DFT results

We ran DFT (r2SCAN) on an In atom (bonded to 6 O; 3.40 Å from the defect) at interstitial H (charge -1; as H on metal; nearest metals In at 1.8 Å, In at 2.0 Å, In at 3.3 Å, Zn at 3.4 Å and Ga at 3.4 Å) in amorphous InGaZnO4 of low density (5.53 g/cm³) (remark: such values missed their lab check, which had only other elements; a learned potential made the glass; usually not the lowest form at this charge; the sign means little, as η is near 1) and found that its nuclear quadrupole interaction constant C_Q(¹¹⁵In) is 198 MHz and its quadrupolar asymmetry is 0.92.